DFT results

We ran r2SCAN on 28Al2O3–47.8SiO2–10.4Y2O3–13.8TiO2 glass (mol%) (remark: a learned potential made the glass) and found that its calculated electronic gap counting tail states is 3.43 eV.

We ran HSE06 on La0.41Si0.35Al0.24O1.218N0.305 glass (remark: a learned potential made the glass) and found that its calculated electronic gap counting tail states is 4.29 eV.

When Si0.35Mg0.34Al0.25Ti0.06O0.969N0.377 glass is calculated with HSE06 (remark: a learned potential made the glass), the calculated electronic gap counting tail states is 3.90 eV.

We ran HSE06 on 63SiO2–18.5Y2O3–11.3Al2O3–7.2Ta2O5 glass (mol%) (remark: a learned potential made the glass) and found that its calculated electronic gap counting tail states is 5.41 eV.

We ran r2SCAN on Si0.8La0.2O1.157N0.496 glass (remark: a learned potential made the glass) and found that its calculated electronic gap counting tail states is 3.22 eV.

We ran HSE06 on Si0.435Al0.405Y0.16O1.145N0.382 glass (remark: a learned potential made the glass) and found that its calculated electronic gap counting tail states is 4.25 eV.

We ran HSE06 on La0.64Si0.36O1.023N0.438 glass (remark: a learned potential made the glass) and found that its calculated electronic gap counting tail states is 3.90 eV.

When 42.4Al2O3–30.5SiO2–15.3Y2O3–11.9Ta2O5 glass (mol%) is calculated with HSE06 (remark: a learned potential made the glass), the calculated electronic gap counting tail states is 5.29 eV.

We ran r2SCAN on amorphous La65Si35 oxynitride with 20% N (remark: a learned potential made the glass) and found that its calculated electronic gap counting tail states is 3.35 eV.